Calculated properties

Crystal & Symmetry & Theory & Result & measured \\
\hline
Na2(NO3)Cl & Pnma, no. 62 & HSE06 hybrid DFT & calculated direct band gap 5.32 eV & - \\
Tl2Ag2ThTe4 & C2/m & HSE06 hybrid DFT & calculated direct band gap 1.40 eV & - \\
Na2LiPO4 & I-42m & r²SCAN+rVV10 & calculated direct band gap 5.15 eV & - \\
NaCaTaSe2S2 & Pnma, no. 62 & HSE06 hybrid DFT & calculated direct band gap 3.26 eV & - \\
Cu2ZnGeO4 & C222, no. 21 & HSE06 hybrid DFT & calculated direct band gap 2.09 eV; ρ 4.86 g/cm³; signed distance to the hull of all other phases (positive above) 52 meV per atom & - \\
LiZnSiPN4 & I-4 & HSE06 hybrid DFT & calculated direct band gap 5.22 eV & - \\
CsSrPSeS3 & Pnma, no. 62 & r²SCAN+rVV10 & calculated direct band gap 2.87 eV & - \\
HgMnS2 & P-4m2, no. 115 & HSE06 hybrid DFT & calculated direct band gap 1.96 eV & - \\
gallium(III) bromide (GaBr3) & P2_1/c, no. 14 & HSE06+D3 & calculated direct band gap 4.48 eV; ρ 4.09 g/cm³; signed distance to the hull of all other phases (positive above) -181 meV per atom & GaBr3 (orthorhombic): density = 3.69 g/cm³ (298 K) \\
BiCuS2 & Cmc21 & HSE06 hybrid DFT & calculated direct band gap 1.62 eV & BiCuS2 (Pnma): band gap = 1.65 eV (approximate value) \\
TaI2Cl2 & Immm, no. 71 & HSE06 hybrid DFT & calculated direct band gap 2.04 eV & - \\
magnesium selenate (MgSeO4) & Cmmm, no. 65 & HSE06 hybrid DFT & calculated direct band gap 1.84 eV & - \\